compound; symmetry; theory; volume per atom [Å3/atom]
ordered In0.5Al0.5P0.5Sb0.375As0.125; No. 160; AM05; 27
PbZn5S2Se4; No. 8; MACE-MPA-0 (machine-learned potential); 25
Pb2ZrRuO6; No. 123; DFT (PBE); 14
Fe2Ni; No. 227; PW91; 12